{"compound": "gaseous GaFCl2", "system": "name: dichlorofluorogallium", "method": "G0W0@ωB97X-D3(BJ)//ωB97X-D3(BJ)", "negative of the energy of occupied level 1 relative to vacuum, counted from the highest, degenerate levels grouped [eV]": 12.6}